Computed values

When Ca2Zn4In3Al (No. 115) is calculated with r2SCAN, the states at the Fermi level is 0.36 per eV per atom.
We ran r2SCAN+U on Sr2CrTaO6 (I4/m) and found that its electron effective mass is 0.69 electron masses.